K2Pb2Te2S in C2/m
functional: r²SCAN+rVV10
mean electron mass: 0.44 electron masses

AgPd2O3 in P-3m1
functional: r2SCAN
volume: 13 Å³ per atom